DFT results

compound & symmetry & functional & bulk modulus [GPa] \\
\hline
HfPdSi & Pnma, no. 62 & r2SCAN meta-GGA & 183 \\
Zr₂N₂O & I4/mmm, no. 139 & PET-MAD-S 1.6 (machine-learned potential) & 142 \\
Ti₃Ta₂NbMo₃Al₃ & Cmm2, no. 35 & PET-OMAD-S (machine-learned potential) & 157 \\
Hg₇S₂Se₃Te₂ & R3m, no. 160 & PET-MAD-S 1.6+D3(BJ) (machine-learned potential) & 47 \\
CaLaNi₂As₂ & P-3m1, no. 164 & DFT (PBEsol) & 91 \\
MgCuInTe₃ & Cm, no. 8 & DFT (PBEsol) & 45 \\
CuInSSe & Cc, no. 9 & DFT (PBEsol) & 69 \\
HfTa₃C₄ & Pm-3m, no. 221 & DFT (PBEsol) & 322 \\